DFT results

When PdCuPSeS in Cmc21 (on the lattice of PdCuAsSeS) is calculated with BEEF-vdW, the theoretical E$_g$ is 0.00 eV. When SnBa$_2$O$_2$Te$_2$ in P2$_1$/m is calculated with DFT-HSE06, the theoretical E$_g$ is 2.14 eV. We ran DFT-HSE06 on Zn$_4$NbTi in F$\bar{4}$3m (-4.5% equibiaxial strain in (001)) and found that its theoretical E$_g$ is 0.00 eV. We ran DFT-r2SCAN on InTiBr$_6$ in R$\bar{3}$ and found that its theoretical E$_g$ is 0.00 eV. When 1T-vanadium diselenide is calculated with rVV10, the theoretical E$_g$ is 0.00 eV. We ran DFT-HSE06 on V$_2$TaHfGe$_2$ in P4mm and found that its theoretical E$_g$ is 0.00 eV. When Ni$_7$Hf in P$\bar{6}$m2 ([1$\bar{1}$00]–[0001] shear strain: +2.4%) is calculated with vdW-DF2, the theoretical E$_g$ is 0.00 eV. We ran PBEsol+DMFT on RuOCl2 in Immm (at 2 GPa) and found that its theoretical E$_g$ is 0.00 eV. We ran LAK on ZrSiSe$_4$ in I4$_1$/a and found that its theoretical E$_g$ is 0.33 eV. When PtRu in P4/mmm ([001]–[100] shear strain: +1.12%) is calculated with LDA (VWN), the theoretical E$_g$ is 0.00 eV. When Sn$_3$ZnPt$_4$Ce$_2$ in P$\bar{4}$m2 is calculated with DFT-HSE06, the theoretical E$_g$ is 0.00 eV. We ran HSE06+D3(BJ) on TaPd$_3$TeSe$_7$ in Pm (constrained to the Pt$_3$TaTeSe$_7$ lattice) and found that its theoretical E$_g$ is 0.00 eV. We ran r²SCAN+rVV10 on C12H12Br12 in P-1 and found that its theoretical E$_g$ is 3.34 eV. When Ga$_2$Ru$_2$Ge in P$\bar{3}$m1 (constrained to the Co$_2$Ga$_2$Ge lattice) is calculated with DFT-PBEsol, the theoretical E$_g$ is 0.00 eV. When Mg2Cd3S2Te3 in R3m (on the lattice of Mg2Zn3S2Te3) is calculated with GW (G0W0@r²SCAN), the theoretical E$_g$ is 1.64 eV. We ran DFT-HSE06 on BiTaLi$_6$O$_8$ in Fmm2 (-3% strain along the [010] axis, no transverse cell relaxation) and found that its theoretical E$_g$ is 3.99 eV. We ran B3LYP on NiLuLiSi in F$\bar{4}$3m and found that its theoretical E$_g$ is 1.32 eV. We ran DD-RSH-CAM on BaSrCa4P2Sb2 in I4mm and found that its theoretical E$_g$ is 2.35 eV. When Ir2RhSe8 in P-1 is calculated with DFT-HSE06, the theoretical E$_g$ is 0.00 eV. We ran DFT (LDA) on WMoNb$_2$S$_6$Se$_2$ in P1 (-1% equibiaxial strain in (001)) and found that its theoretical E$_g$ is 0.00 eV. When Ag$_4$SiGeS$_6$ in P1 (+2% strain along the [100] axis, no transverse cell relaxation) is calculated with mBJ, the theoretical E$_g$ is 1.59 eV. When NpTe$_2$ in P4/nmm is calculated with HISS, the theoretical E$_g$ is 0.00 eV. When ZnAsP in I2$_1$2$_1$2$_1$ (constrained to the CdAsP lattice) is calculated with DFT-PBEsol (remark: doubtful: the gap is so narrow that the bands may be crossed or inverted), the theoretical E$_g$ is 0.03 eV. We ran HSE06+D3(BJ) on C$_4$Br$_4$S$_3$ in P$\bar{1}$ (constrained to the C$_4$Cl$_4$S$_3$ lattice) and found that its theoretical E$_g$ is 2.38 eV.